Simulation summary

With PBEsol, we obtain for LuSbO4 (P2/c) (remark: without LO-TO splitting) an ω$_{max}$(Γ) of 724 cm-1. Calculations on TaLaN$_{2}$O (Pmc2$_{1}$) with PBEsol (remark: without LO-TO splitting) yield an ω$_{max}$(Γ) of 910 cm-1.